Formula, Theory, Remark, Adatom-surface atom exchange rate per path at 25 °C [s⁻¹], Adatom-surface atom exchange rate per path at 100 °C [s⁻¹], Adatom-surface atom exchange rate per path at 250 °C [s⁻¹], Adatom-surface atom exchange rate per path at 400 °C [s⁻¹]
one Ni adatom on the Cu(110) surface biaxially compressed by 1.5%, transition-state theory on RPBE with r2SCAN+rVV10's prefactor, "not checked against measurements; the prefactor is assumed, and may be tenfold off", 3.8e+08, 2.6e+09, 2.3e+10, 7.6e+10